Simulation summary

* cubic diamond (carbon), complex formed by substitutional Mg and a C self-interstitial (Mg_C–C_i), charge -1, spin 1/2, about Cs symmetry, nucleus: Mg with 11 C at 1.88 to 2.58 Å, part of the defect, 3.57 Å from the atom with the most spin: PBEsol on HSE06 geometries ²⁵Mg NQCC 19.0 MHz, net spin within the atom's Voronoi cell 0.002 electrons